Simulation summary

At the DD-RSH-CAM level, interstitial Mn in MgZnSe2 in P-4m2 (an ordered alloy) (remark: this charge state isn't settled) shows a shortest Mn–Se bond length, q = +2 of 2.50 Å, a shortest Mn–Se bond length, q = +1 of 2.48 Å and a shortest Mn–Se bond length, q = -1 of 2.51 Å.